Simulation summary

We ran PET-OMat-S (machine-learned potential) on NdCuP2 (space group I-4m2) and found that its elastic stiffness constant C<sub>44</sub> is 68.20 GPa, its Poisson's ratio ν<sub>H</sub> in the Hill approximation is 0.238, its polycrystalline longitudinal sound velocity is 5.455 km s⁻¹, its S-wave velocity of the polycrystalline material is 3.199 km s⁻¹ and its Debye temperature Θ<sub>D</sub> from the average sound velocity is 397.2 K.
We ran PET-OMat-S (machine-learned potential) on hexagonal Al<sub>2</sub>Pt<sub>4</sub>ZrY (space group P-6m2) and found that its elastic stiffness constant C<sub>44</sub> is 50.15 GPa, its Poisson's ratio ν<sub>H</sub> in the Hill approximation is 0.335, its polycrystalline longitudinal sound velocity is 4.326 km s⁻¹, its S-wave velocity of the polycrystalline material is 2.155 km s⁻¹ and its Debye temperature Θ<sub>D</sub> from the average sound velocity is 273.7 K.